Simulation summary

Task: estimate the rev-vdW-DF2 result for the H₂ adsorbate on Mo(111).
Answer: shortest bond from adsorbate H to surface Mo 1.97 Å and H-H bond length within the adsorbate 0.85 Å

Task: estimate the rev-vdW-DF2 result for C2H6 adsorbed on Mo/Si-terminated tetragonal MoSi2(110).
Answer: shortest bond from adsorbate H to surface Mo 2.14 Å, longest C-H bond length within the adsorbate 1.13 Å and C-C bond length within the adsorbate 1.52 Å